Computed values

Q: What does CCSD(T)//ωB97X-D3(BJ) give for gaseous dmap (name: 1-dimethylamino-2-propoxyl radical)?
A: The adiabatic electron affinity is 1.92 eV.

Q: What does r²SCAN+rVV10 give for the etch step (*Ge)(*Si)(*SiCl)SiCl + Cl2(g) → (*Ge)(*Si)SiCl2 + *SiCl2 (Cl2 breaking the Si-Si dimer bond; Ge in place of one of the site's Si neighbours) on Si(100)-(2×1), with one Cl on each dimer atom (1.18 nm² cell) (remark: not checked against measurements)?
A: The adsorption energy before reaction (negative if bound) is -0.18 eV and the reaction energy (from the separated reactants to the product) is -1.66 eV.

Q: What does r²SCAN ΔSCF on r²SCAN+rVV10 geometries give for an O atom (in C4H13HfN2O; bonded to H and Hf) of the adsorbed product of the step O-Hf(NMe2)3* + H2O → O-Hf(NMe2)2(OH)* + HNMe2 (earlier: Hf(NMe2)4 binds at O-H and loses NMe2 as HNMe2) on hydroxylated (1̄11) face of monoclinic-phase HfO₂ bearing 2.3 terminal and 2.3 bridging OH groups per square nanometer (coverage 0.76 per nm²) (remark: not checked against measurements; the product may have lower forms)?
A: The core-level O 1s binding-energy shift (relative to O bonded to 2 H in gaseous H2O) is -3.19 eV, the initial-state part of the O 1s shift (relative to O bonded to 2 H in gaseous H2O) is -0.23 eV and the final-state (screening) part of the O 1s shift (relative to O bonded to 2 H in gaseous H2O) is -2.96 eV.

Q: What does r²SCAN+rVV10 give for Ti-substituted Pca2₁ ZrO₂, 6.25% of cation sites ((111) film at +2% biaxial strain, one quasi-random Zr30Ti2O64 cell)?
A: The volume per cation site is 34.42 Å³, the mean polar displacement of the anions from their fluorite sites is 0.237 Å and the mean in-plane stress (positive if tensile) is 5.0 GPa.

Task: estimate the HSE06 on r²SCAN geometries result for an O atom (bonded to 2 In and 2 Zn; 2.17 Å from the defect) at interstitial H (charge -1; as H on metal; nearest metals In at 1.8 Å, Zn at 1.9 Å, Zn at 2.1 Å, Zn at 2.3 Å and In at 3.2 Å) in amorphous InGaZnO₄ generated with a cooling rate of 3 K/ps (remark: such values missed their lab check; a learned potential made the glass; usually not the lowest form at this charge; includes a lasting rearrangement of the glass).
Answer: quadrupole coupling C_Q of ¹⁷O 3.30 MHz

Q: What does HSE06 give for interstitial H in low quartz (SiO₂) (charge 0, spin 1/2, about C2 symmetry) (remark: this charge is never the stable one)?
A: The net spin on all the H atoms is 0.83 electrons, the net spin on all the O atoms is 0.17 electrons and the net spin on all the Si atoms is 0.00 electrons.

Task: estimate the CCSD(T)//ωB97X-D3(BJ) result for the F⁻ + TaHF₂⁺ ion-pair channel of gas-phase TaHF₃ under electron impact (remark: not checked against measurements).
Answer: thermochemical threshold energy at 0 K 10.79 eV

Q: What does r²SCAN-D4//ωB97X-D3(BJ) give for gaseous IrF2Cl2 (name: dichlorodifluoroiridium) (remark: not checked against measurements; an electronic state is unsure)?
A: The vertical ionization energy is 10.76 eV.

Q: What does HSE06 (partly with r²SCAN force constants) + Boltzmann transport (3- and 4-phonon and isotope scattering) give for InN (averaged over directions) (remark: only informally compared with measurements)?
A: The lattice thermal conductivity at 300 K (free paths limited by boundaries to 20 nm) is 13.4 W/(m K), the lattice thermal conductivity at 300 K (free paths limited by boundaries to 100 nm) is 37.7 W/(m K) and the lattice thermal conductivity at 300 K (free paths limited by boundaries to 1000 nm) is 88.3 W/(m K).

Task: estimate the HSE06 result for Zn on Y's site in rhombohedral YOF (space group R-3m) (remark: the host's gap may be too narrow; not checked against measurements).
Answer: transition level above valence band (+1/-1) 1.55 eV and transition level below conduction band (+1/-1) 5.08 eV

Q: What does r²SCAN+rVV10 give for the reaction AlMe3 → C3H8Al* + H* (by C-H scission; AlMe3 = trimethylaluminium) at a full inhibitor layer of acetic acid (bound by AcOH → C2H3O2* + ½ H2; 7.6 per nm²), less one molecule per cell, on clean Ru(0001) (1.57 nm² cell) (remark: an unconfirmed saddle; the inhibitors move aside, over an unknown barrier)?
A: The Bader charge of the reacting C atom at the transition state is -0.77 e and the Bader charge of the reacting H atom at the transition state is 0.03 e.

Q: What does HSE06 give for Bi on In's site in bixbyite In2O3 (space group Ia-3) (on the In site with 6 O neighbours at a mean 2.19 Å, net spin 1 μB at charge +1 and 0 μB at charge 0) (remark: such energies were too low in their lab check)?
A: The vertical emission energy if radiative (electron capture at charge +1) is 0.13 eV and the vertical photoionization energy (electron release from charge 0) is 1.62 eV.

Task: estimate the r²SCAN+rVV10 result for SiMe2(NMe2)2 adsorbed on bare NiAl(110) (coverage 1.08 per nm², intact) (remark: this method missed its lab check).
Answer: adsorption energy (negative if bound) -1.13 eV

Q: What does r²SCAN+rVV10 give for the reaction Cl* + H* → HCl(g) (recombinative desorption) at neighbouring atoms of two dimers in one row (Si-Cl and Si-H) on otherwise H-covered Si(001)-2×1, with one Ge atom in the nearest like top site that isn't bonded to the site (2.36 nm² cell) (remark: the saddle may be that of another motion)?
A: The zero-point correction to the activation barrier is -0.06 eV.

Q: What does HSE06 give for C on O's site in a stack of orthorhombic Hf0.5Zr0.5O2 between TiN(111) electrodes with 5.6 more O per nm² (6.7 Å from the electrode's outer plane at interface 1, in the orthorhombic Hf0.5Zr0.5O2, at a site bonded to 2 Hf + 1 Zr, 6.3×10¹³ per cm²) (remark: one site in one model; includes a wider rearrangement of the stack; run without spin; not checked against measurements)?
A: The formation energy at the electrode's Fermi level (against graphite and O2 molecules) is 5.57 eV.

Task: estimate the r²SCAN+rVV10 result for Nd-doped tetragonal (P42/nmc) HfO₂ with Nd on 6.25% of cation sites and compensating vacancies on 1.56% of O sites (stress-free, one quasi-random Hf30Nd2O63 cell) (remark: the tetragonal cell is distorted, and is tetragonal only on average).
Answer: effective coordination number of Nd 7.7, mean bond length of Nd 2.402 Å, effective coordination number of Hf 6.7, mean bond length of Hf 2.135 Å, effective coordination number of O 3.4 and mean bond length of O 2.145 Å

Task: estimate the ωB97M-V//PBE0-D3(BJ) result for the gas-phase reaction YBr2 → YBr + Br (remark: not checked against measurements).
Answer: bond dissociation enthalpy at 298 K 403.7 kJ/mol, Gibbs energy of reaction at 298 K and 1 bar 374 kJ/mol, Gibbs energy of reaction at 500 K and 1 bar 353 kJ/mol and Gibbs energy of reaction at 700 K and 1 bar 331 kJ/mol

Task: estimate the PBEsol result for a superlattice of alternating (110) layers of rock-salt MgO and CaO (3 and 1 cation planes in turn, stress-free, space group Pmmm) (remark: not checked against measurements).
Answer: lowest zone-center optical phonon (16-atom cell, no LO-TO splitting) 162 cm-1 and highest zone-center optical phonon (16-atom cell, no LO-TO splitting) 584 cm-1

Task: estimate the rev-vdW-DF2 result for the H-transfer step from adsorbed CH₂CHCH₂ to the Ni(111) surface, CH₂CHCH₂* → CH₂CHCH* + H* (remark: this method missed its lab check).
Answer: activation barrier from the adsorbed reactant 0.55 eV

Task: estimate the transition-state theory on rev-vdW-DF2//r²SCAN+rVV10 result for the reaction [C4H7O]* + Mo(NtBu)2(NMe2)2 → NMe2* + [C4H7O]Mo(NtBu)2(NMe2)* (Mo(NtBu)2(NMe2)2 = bis(tert-butylimido)bis(dimethylamido)molybdenum) at a full inhibitor layer of butanal (bound by butanal → C4H7O* + ½ H2; 5.6 per nm²) on TiN(100) (clean surface) (1.78 nm² cell, gas at 10 Pa) (remark: not checked against measurements; from a constrained structure, not a true saddle; its electronic state is in doubt; the final products' energy is unknown; with estimated vibrations).
Answer: log10 of the net rate per site in s⁻¹, ignoring competing reactions (150 °C) -75.1, log10 of the net rate per site in s⁻¹, ignoring competing reactions (250 °C) -62.1 and log10 of the net rate per site in s⁻¹, ignoring competing reactions (350 °C) -53.3

Task: estimate the RPBE//rev-vdW-DF2 result for CH₄* → CH₃* + H* on the Al-terminated RuAl(100) surface (remark: not checked against measurements).
Answer: reaction energy (each species adsorbed separately) 0.14 eV

Task: estimate the r2SCAN result for an In atom (neighbours O at 2.11, 2.14, 2.15, 2.22, 2.31 and 2.44 Å; nearest metal Ga at 3.03 Å; 2.78 Å from the defect) at interstitial H (charge +1; as a hydroxyl; nearest metals In at 2.6 Å, In at 2.7 Å, In at 2.8 Å, Ga at 2.8 Å and In at 2.9 Å) in amorphous oxide with a metal composition of In:Ga:Zn = 3:1:2 (remark: such values missed their lab check, which had only other elements; a learned potential made the glass).
Answer: quadrupole coupling C_Q of ¹¹⁵In -237 MHz and field-gradient asymmetry η 0.18

Q: What does optB88-vdW//rev-vdW-DF2 give for the reaction Al(CH3CH(CH2)CH3)2(acac)* → Al(CH3CH(CH2)CH3)2* + acac* on Al-terminated θ-CuAl2(001) (acac: acetylacetonate) (remark: the same calculation in rev-vdW-DF2 missed its lab check; DFT didn't follow the whole path)?
A: The activation barrier from the adsorbed reactant is 1.60 eV and the energy of the transition state relative to the gas-phase reactant is -0.70 eV.

Q: What does optB88-vdW//rev-vdW-DF2 give for PdF₂ (space group Pbca) (remark: not checked against measurements; counts from a falsely ferromagnetic state of an element; open d shells are described poorly without a U)?
A: The harmonic enthalpy of formation at 298 K (from solid Pd and F2 gas at 1 bar) is -1.241 eV/atom.